Calculated properties

4H-SiC, point defect Y_C, 4H polytype, C k site, charge state +3, off-site Y resembling an interstitial-vacancy pair, free-carrier scattering neglected, directionally averaged | PBEsol (partly with r2SCAN force constants) + T-matrix and Boltzmann transport (remark: the same calculation in r2SCAN missed its lab check on dopants that give free carriers; the defect's scattering is probably a little low; from a small supercell, whose images affect the defect strongly; sensitive to a small gap between the defect's levels) | phonon thermal conductivity at 300 K and a defect density of 1 × 10¹⁷ cm⁻³ 420 W/(m·K) | phononic thermal conductivity at 300 K with 1 × 10¹⁸ defects per cubic centimeter 387 W/(m·K) | κ_ph (T = 300 K, n_def = 1 × 10¹⁹ cm⁻³) 265 W/(m·K) | k_ph (300 K, defect conc. 1e20 cm⁻³) 113 W/(m·K)